First-principles data

| Crystal | Case | Functional | Remark | Quadrupole coupling C_Q of ¹⁷O [MHz] |
|---|---|---|---|---|
| a-InGaZnO₄ model prepared by cooling at 270 K/ps | O atom (bonded to 2 In, 1 Ga and 1 Zn at 1.89 to 2.21 Å), defect-free, melt-quenched sample 8 | r2SCAN with semicore states | such values missed their lab check; a learned potential made the glass | 2.82 |